Q: What does r²SCAN+rVV10 give for Co2PtTe6 (P-31m)?
A: The magnetic moment is 0.0 μ_B/atom.

Q: What does DFT (r2SCAN) give for Ba2PtSn6 (P-3m1)?
A: The magnetic moment is 0.0 μ_B/atom.